When Ga_Sn (site 1 of 3) in Sn₃PtS₄Se₄ (#156) (sublattice concentration 1/9) is calculated with rVV10, the ΔE_sub is 0.23 eV.